Computed values

crystal; space group; functional; remark; magnetic moment per atom [μB per atom]
NaPtB; Pbam; DFT-PBEsol; -; 0.00
Ag2SiF6; Fm-3m; vdW-DF-cx; -; 0.00
triclinic HBO2 (metaboric acid); P1; DFT-r2SCAN; -; 0.00
trigonal Th2YSb2Te; P3m1; DFT-r2SCAN; -; 0.00
trigonal GaGeP; P3m1; DFT-r2SCAN; -; 0.00
MgCO3; R32; DFT-r2SCAN; -; 0.00
half-Heusler TiPdSn; F-43m; r2SCAN+rVV10; -; 0.00
rhombohedral ScSrS2; R-3m; DFT-r2SCAN; -; 0.00
orthorhombic PaCsB2O6; Pmn2_1; DFT-r2SCAN; -; 0.00
orthorhombic Co2LaH6; Cmmm; DFT-r2SCAN; -; 0.00
cubic MgBa; Pm-3m; DFT-r2SCAN; -; 0.00
rhombohedral PdLiF2; R-3m; DFT-r2SCAN; -; 0.00
LaMo2B6; Immm; DFT-r2SCAN; -; 0.00
tetragonal PbHfO3 (lead hafnium oxide); I4cm; DFT-r2SCAN; -; 0.00
tetragonal Sn4BaTe5; I4/mmm; DFT-r2SCAN; -; 0.00
orthorhombic AuSrP; Pnma; r2SCAN+rVV10; -; 0.00
CdCl; Immm; r2SCAN+rVV10; -; 0.00
cubic Cu3Zr3Sb4; I-43d; DFT-r2SCAN; the magnetic order is undecided; 0.03
trigonal PtS2 (platinum disulphide); P-3m1; HSE06+D3; -; 0.00
monoclinic Ga2BeO4; P2_1/m; DFT-r2SCAN; -; 0.00
hexagonal NbCuO2; P-6m2; r2SCAN+rVV10; -; 0.00
monoclinic SbAsP2; Cm; r2SCAN+rVV10; -; 0.00
cubic In2RbAsF6; F-43m; r2SCAN+rVV10; -; 0.00
PrRuRh2B2; P6222; r2SCAN+rVV10; 4f moments left out; 0.00